First-principles data

[GFN1-xTB (tight binding)] rhombohedral ordered Al0.375In0.125Ga0.5As [R3m]: G_H = 24.43 GPa, VRH-averaged elastic modulus E = 64.25 GPa, C11 = 97.21 GPa, C12 = 46.49 GPa, C13 = 34.02 GPa, C33 = 98.63 GPa